First-principles data

MgO (magnesium oxide), Sc_Mg–Ti_Mg pair, charge +1, spin 1, about C2v symmetry, nucleus: Sc with 6 O at 2.10 to 2.13 Å, part of the defect, 2.88 Å from the atom with the most spin by PBEsol on HSE06 geometries (remark: transition-metal guests' couplings missed their lab check) → isotropic ⁴⁵Sc hyperfine coupling a -13.7 MHz, axial ⁴⁵Sc hyperfine coupling b (A∥ = a + 2b) -3.90 MHz